Calculated properties

the reaction Pt(CH3)3Cp(g) + 8 H2O(g) → Pt(s) + 8 CO(g) + 15 H2(g) by r²SCAN+rVV10//rev-vdW-DF2 (remark: this method missed its lab check, putting depositions too far uphill) => electronic reaction energy 14.30 eV, reaction free energy with each gas at 1 bar (200 °C) 2.77 eV, reaction free energy with each gas at 1 bar (300 °C) 1.01 eV, reaction free energy with each gas at 1 bar (400 °C) -0.78 eV
amorphous In-Ga-O with In:Ga = 1:1, In atom (bonded to 6 O; to 5 O without the defect; 2.47 Å from the defect) at interstitial H (charge -1; as a hydroxyl; nearest metals Ga at 2.4 Å, In at 2.5 Å, In at 2.6 Å, Ga at 3.1 Å and In at 3.2 Å) by HSE06 on r²SCAN geometries (remark: such values missed their lab check, which had only other elements; a learned potential made the glass; metals trap two of the electrons, and in HSE06 such forms are almost never as stable as charge +1; includes a lasting rearrangement of the glass; the sign means little, as η is near 1) => quadrupole coupling C_Q of ¹¹⁵In -187 MHz
Cl occupying the oxygen site in amorphous 2:3:1 In-Ga-Zn oxide, at an O site originally bonded to Ga at 1.85 Å, Ga at 2.02 Å, In at 2.09 Å by HISS (remark: a learned potential made the glass; not checked against measurements; one site in one model) => Fermi level, counted upwards from the conduction band minimum, at which the ion takes two electrons and parts into a neutral O vacancy and a distant ion (charge +1) 0.21 eV
F-covered AlN(0001) (3 F per 4 topmost Al), surface Al atom (bonded to 3 N, and to N of the adsorbate; 1.6 Å below the adsorbate-free surface's top heavy atom) beside intact adsorbed SiMe3(NMe2), coverage 1.00 per nm² by r²SCAN ΔSCF on r²SCAN+rVV10 geometries (remark: its lab check passed, but had no case like this; the slab has an unscreened polarization field; the slab's own field lowers the top's lines by roughly 0.55 eV against the substrate's; its calibration, in a metal, may not carry over; a bond of the surface opens) => core-level Al 2p3/2 binding energy (from the vacuum level of the adsorbate-free surface, calibrated to one measured line) 80.42 eV
gaseous CrOCl3, name: trichlorooxochromium by binary-encounter-Bethe (BEB) theory on G0W0 levels//ωB97X-D3(BJ) (remark: not checked against measurements) => total electron-impact ionization cross section at 12 eV 0.0665 Å², total electron-impact ionization cross section at 15 eV 1.52 Å², total electron-impact ionization cross section at 20 eV 4.94 Å², total electron-impact ionization cross section at 30 eV 9.52 Å², total electron-impact ionization cross section at 50 eV 13.4 Å², total electron-impact ionization cross section at 70 eV 14.3 Å²
alpha-Ga2O3 (space group R-3c), B on Ga's site, charge +4, B relaxed off the site, no free-carrier scattering, 1e20 defects/cm³, averaged over directions by r²SCAN + T-matrix and Boltzmann transport (remark: this method missed its lab check on dopants that give free carriers; the defect's scattering is probably a little low; rough, as an atom is too loosely held to be harmonic) => lattice thermal conductivity at 200 K 12.7 W/(m K), lattice thermal conductivity at 400 K 7.69 W/(m K), lattice thermal conductivity at 600 K 5.67 W/(m K)
TiO2 (space group P42/mnm), rutile-type structure, in tension along [110], other stresses relaxed by r²SCAN (remark: past the first instability in r2SCAN) => strain energy (at 13.8% tensile strain) 174.8 meV/atom, strain energy (at 15% tensile strain) 199.1 meV/atom, strain energy (at 17.5% tensile strain) 247.4 meV/atom, strain energy (at 20% tensile strain) 294.6 meV/atom
sphalerite (zinc sulfide), vacancy-assisted diffusion of substitutional titanium on zinc sites, path: the lowest for long-range travel, charge 0 by PBEsol (remark: a rival form or path lies close; not checked against measurements) => migration volume (positive if pressure raises the barrier) 3.2 Å³, slope of the migration barrier with tensile biaxial strain in the (001) plane (minimum over orientations) -39 meV/%, slope of the migration barrier with tensile biaxial strain in the (001) plane (maximum over orientations) 41 meV/%, slope of the migration barrier with tensile strain under uniaxial stress along [110] (minimum over orientations) -22 meV/%, slope of the migration barrier with tensile strain under uniaxial stress along [110] (maximum over orientations) 44 meV/%